Calculated properties

According to r2SCAN meta-GGA, LiMnSe2 in I41/amd has a current spin polarization of 100 %, a min. plasma freq. over all directions of 1.49 eV, a free-carrier plasma frequency along the direction where it is highest of 4.02 eV, a ρλ figure of merit of 31.2 10⁻¹⁶ Ω m², a resistivity times electron mean free path along the axis where the product is smallest of 22.4 10⁻¹⁶ Ω m² and a ρλ along the worst axis of 142.1 10⁻¹⁶ Ω m².
According to r2SCAN meta-GGA, Ca1 O3 Zr1 in R3c has a magnetization M of 0.0 μB per atom.
At the HSE06 hybrid DFT level, Ac1 K1 Po2 in P-3m1 shows a theoretical direct band gap of 2.49 eV.
According to r2SCAN+rVV10, Al2 As4 Mg1 Si1 in I-4 has a static k value of 11.
According to r2SCAN+rVV10, Ba1 Li2 S2 in I4/mmm has a magnetization M of 0.0 μB per atom.
According to r2SCAN meta-GGA, Au2 Bi1 Pb3 in P-4m2 has an E_f of 0.0 eV/atom.
At the derived from a calculation of effective masses (r2SCAN on HSE06+D3's structure, without spin-orbit coupling) level, Na2Sn2S3 in C2/m shows a mh* (lightest in-plane direction, r2SCAN) of 0.56 mₑ and a r²SCAN valence-band effective mass ratio in the layer plane (heaviest to lightest direction) of 4.6.
According to HSE06 hybrid DFT, F3 Li1 Ra1 in Pm-3m has a magnetization M of 0.0 μB per atom.